DFT results

AlMe2Cl adsorbed on bare monoclinic HfO2(-111), coverage 0.76 per nm², intact
functional: RPBE-D3//r²SCAN+rVV10
remark: not checked against measurements; counts from the monomer, though the vapour can be largely dimers
adsorption energy (negative if bound): -2.32 eV

monoclinic arsenic(III) selenide (C2/m), C$_{i}$ center, atoms exchanged with reservoirs of the pure elements
functional: HSE
remark: a lower state may be missing; not checked against measurements
formation energy with Fermi level in mid gap: 3.14 eV
most stable charge with Fermi level in mid gap: -2 e
formation energy with Fermi level at valence band top (charge +4): 1.98 eV
formation energy with Fermi level at valence band top (charge +2): 2.17 eV
formation energy with Fermi level at valence band top (charge -2): 4.16 eV

B4 zinc(II) oxide, P$_{i}$ center
functional: HSE
remark: a lower state may be missing; this method missed its lab check
lowest stable charge: 0.00 e

C$_2$H$_6$ on the 0.25 ML fcc-O (2×2) precovered Ir(111) surface, not dissociated, surface concentration 0.98E14 cm-2
functional: rev-vdW-DF2
remark: not checked against measurements
adsorption energy (negative if bound): -0.36 eV

one Cl atom filling a single Nb vacancy 4.1 Å beneath the Si-terminated (10$\bar{1}$2) facet of NbSi$_2$, chlorine relaxes away from the ideal site
functional: BEEF-vdW on rescaled rev-vdW-DF2 geometries
remark: the same calculation in rev-vdW-DF2 missed its lab check on pure metals
substitution energy (Cl taken from gaseous HCl minus ½ H2, Nb returned to solid Nb): 5.97 eV

gas-phase abstraction Ni(acac)2 + OH → Ni(CH3C(O)CHC(CH2)O)(acac) + H2O, acac: acetylacetonate
functional: PBE0-D3(BJ)//ωB97X-D3(BJ)
remark: the same calculation in ωB97M-V missed its lab check on activation energies; a ground state's spin is unsure
activation enthalpy at 298 K (from separated reactants, quartet path): -7.0 kJ/mol

TaN (P-6m2), WC-type structure, in compression along [2-1-10], other stresses relaxed
functional: GGA-PBEsol
true compressive stress (at 12% compressive strain): 109.8 GPa
true compressive stress (at 14% compressive strain): 136.5 GPa
true compressive stress (at 16% compressive strain): 166.3 GPa
true compressive stress (at 18% compressive strain): 199.1 GPa
true compressive stress (at 20% compressive strain): 236.2 GPa

gas-phase dissociative electron attachment e⁻ + iBu → Me2C=CH2 + H⁻, parent molecule: isobutyl radical
functional: CCSD(T)//ωB97X-D3(BJ)
remark: not checked against measurements
thermochemical threshold energy at 0 K: 0.54 eV